DFT results

crystal  space group  system  method  remark  critical engineering strain εc at peak tensile stress [%]
ZnTe  F-43m  in tension along [110], other stresses relaxed  r²SCAN  not checked against measurements  27.5
PtSi  Pnma  MnP-type structure, axes b < a < c, in tension along [001], other stresses relaxed  GGA-PBEsol  not checked against measurements; in r2SCAN the structure is unstable, or nearly so, even before it's strained; earlier instabilities weren't tested  13.8
RhSi  P213  B20 structure, in tension along [111], other stresses relaxed  RPBE  not checked against measurements  22.5
InN  P63mc  wurtzite structure, in tension along [0001], other stresses relaxed  RPBE  not checked against measurements  14.2